Calculated properties

Compound	Symmetry	Theory	Density [g/cm³]	Mean distance to the nearest neighbour [Å]	Lattice constant a [Å]	Mean distance from Sn to its 4 nearest neighbours [Å]	Mean distance from Ge to its 4 nearest neighbours [Å]
ordered NiSn0.5Ge1.5	Pn-3m	DFT (r2SCAN)	7.588	2.527	5.835	2.527	2.527